First-principles data

Calculations on an Al atom (in C3H8AlO2; bonded to 2 O, and to 3 O of the surface) of the adsorbed product of the step O-AlMe(OiPr)* + H2O → O-Al(OH)(OiPr)* + CH4 (earlier: AlMe2(OiPr) monomer binds at O-H and loses Me as CH4) on hydroxyl-covered (0001) face of alpha-Al2O3 bearing 15.3 bridged OH groups per square nanometre (coverage = 0.73/nm2) with PBEsol ΔSCF on r²SCAN+rVV10 geometries (remark: its lab check passed, but had no case like this; the product may have lower forms) yield a core-level Al 2p3/2 binding-energy shift (relative to the substrate's own line) of 0.26 eV.